Simulation summary

Q: What does PBE+D3 give for a sheet of indium oxychloride (Pmmn) (2 layers) (remark: doubtful)?
A: The hole effective mass (harmonic mean over directions) is 1.293 m_e.

Q: What does revPBE+D3 give for Be₂CdZnSe₄ (beryllium cadmium zinc selenide) (Cm)?
A: The hole effective mass (harmonic mean over directions) is 0.381 m_e.

Q: What does optB86b-vdW give for a sheet of 3R-MoS2 (R3m) (1 layer)?
A: The hole effective mass (harmonic mean over directions) is 0.581 m_e.

Q: What does PBEsol give for RbNaS₃ (rubidium sodium sulfide) (Cmc2₁)?
A: The hole effective mass (harmonic mean over directions) is 2.622 m_e, the shear modulus (VRH average) is 9.58 GPa, the Hill Young's modulus EH is 24.40 GPa, the highest Γ-point phonon frequency of the simulation cell is 467.3 cm^-1, the Poisson's ratio νH in the Hill approximation is 0.274 and the polycrystalline longitudinal sound velocity is 3.491 km/s.

Task: estimate the PBE+D3(BJ) result for HfPtS₄ (hafnium platinum sulfide) (P2/m) (remark: doubtful: the cell's symmetry or starting geometry may have kept it from a lower structure).
Answer: hole effective mass (harmonic mean over directions) 0.572 m_e

Q: What does LDA give for MgCdZn6O8 (Cm)?
A: The hole effective mass (harmonic mean over directions) is 0.431 m_e.

Q: What does RPBE+D3 give for Sr2Ca2SnGe (Pmn21)?
A: The hole effective mass (harmonic mean over directions) is 0.372 m_e.

Task: estimate the r²SCAN+D3(BJ) result for Cd₂Sn₂AsP₃ (C2).
Answer: hole effective mass (harmonic mean over directions) 0.120 m_e

Task: estimate the PBE result for AlInGa2Zn2O8 (Pm) (remark: doubtful).
Answer: hole effective mass (harmonic mean over directions) 1.192 m_e

Q: What does LDA give for Ge₄Se₃Te (Cmc2₁)?
A: The hole effective mass (harmonic mean over directions) is 0.332 m_e.

Task: estimate the PBE result for La₃Y₃Nb₂O₁₄ (lanthanum yttrium niobium oxide) (C2).
Answer: hole effective mass (harmonic mean over directions) 1.760 m_e

Task: estimate the PBE+D3 result for ZnSnBr6 (R3) (remark: doubtful).
Answer: hole effective mass (harmonic mean over directions) 1.239 m_e

Q: What does PBEsol give for MgZnCd₂O₄ (magnesium zinc cadmium oxide) (Amm2)?
A: The hole effective mass (harmonic mean over directions) is 0.255 m_e, the shear modulus (VRH average) is 26.54 GPa, the Hill Young's modulus EH is 74.03 GPa, the highest Γ-point phonon frequency of the simulation cell is 517.7 cm^-1, the energy of mixing ΔE_mix (reference states: MgZn₃O₄ and MgCd₃O₄, both in space group Amm2) is 3.402 meV/atom and the Poisson's ratio νH in the Hill approximation is 0.395.

Task: estimate the PBE result for Pb₃CdTe₄ (lead cadmium telluride) (C2/m) (remark: doubtful: the gap is so narrow that the bands may be inverted).
Answer: hole effective mass (harmonic mean over directions) 0.136 m_e

Q: What does r²SCAN give for B₂TaNbO₈ (I4̄m2)?
A: The hole effective mass (harmonic mean over directions) is 1.874 m_e.

Task: estimate the PBE result for Na₃AgO (sodium silver oxide) (Pm3̄m).
Answer: hole effective mass (harmonic mean over directions) 0.318 m_e

Task: estimate the r²SCAN result for AlB5O (C2/m).
Answer: hole effective mass (harmonic mean over directions) 0.356 m_e and energy of mixing ΔE_mix (reference states: B₆O and Al₆O, both in space group R3̄m) 150.3 meV/atom

Q: What does PBEsol give for Ta4Fe4Bi3Sb (P-43m)?
A: The hole effective mass (harmonic mean over directions) is 0.919 m_e and the energy of mixing ΔE_mix (reference states: TaFeSb and TaFeBi, both in space group F4̄3m) is 3.613 meV/atom.

Task: estimate the PBEsol result for Sn₆SiGeO₁₆ (Immm).
Answer: hole effective mass (harmonic mean over directions) 1.513 m_e, shear modulus (VRH average) 100.6 GPa, Hill Young's modulus EH 259.4 GPa, highest Γ-point phonon frequency of the simulation cell 767.7 cm^-1 and energy of mixing ΔE_mix (reference states: Sn₃GeO₈ and Sn₃SiO₈, both in space group Cmmm) 2.306 meV/atom

Q: What does LDA+U give for In2AlGaZn2O8 (R3m)?
A: The hole effective mass (harmonic mean over directions) is 3.464 m_e.

Q: What does r²SCAN+D3(BJ) give for a sheet of Mo₂S₃Se (P2₁/m) (1 layer) (remark: doubtful)?
A: The hole effective mass (harmonic mean over directions) is 3.099 m_e.

Q: What does PBE give for SrGeMoO6 (P312)?
A: The hole effective mass (harmonic mean over directions) is 2.551 m_e, the shear modulus (VRH average) is 38.84 GPa, the Hill Young's modulus EH is 102.7 GPa, the elastic constant C11 is 208.6 GPa and the elastic constant C12 is 113.5 GPa.

Task: estimate the PBEsol result for Sn₂GeN₄ (I4̄2d) (remark: doubtful).
Answer: hole effective mass (harmonic mean over directions) 1.511 m_e

Task: estimate the rev-vdW-DF2 result for CdPb₃O₄ (cadmium lead oxide) (P4mm).
Answer: hole effective mass (harmonic mean over directions) 0.875 m_e

Task: estimate the LDA result for diindium pentatelluride (Cmc2₁) (remark: doubtful).
Answer: hole effective mass (harmonic mean over directions) 0.299 m_e

Q: What does rVV10 give for a sheet of boron phosphide (P6₃/mmc) (4 layers) (remark: doubtful: the gap is so narrow that the bands may be inverted)?
A: The hole effective mass (harmonic mean over directions) is 0.169 m_e.

Task: estimate the LDA result for a sheet of Sn2S3Se (C2/m) (2 layers).
Answer: hole effective mass (harmonic mean over directions) 0.349 m_e

Task: estimate the PBE result for MgZnGe₂O₆ (Cm) (remark: doubtful).
Answer: hole effective mass (harmonic mean over directions) 4.258 m_e

Q: What does PBE give for a sheet of PbSe?
A: The hole effective mass (harmonic mean over directions) is 0.137 m_e.

Q: What does LDA give for Bi₂Br₃I₃ (Cm) (remark: doubtful)?
A: The hole effective mass (harmonic mean over directions) is 0.842 m_e.

Task: estimate the PBE result for a sheet of PtSeTe.
Answer: hole effective mass (harmonic mean over directions) 0.884 m_e

Q: What does PBE+D3(BJ) give for zinc indium telluride (I4̄2m)?
A: The hole effective mass (harmonic mean over directions) is 0.164 m_e.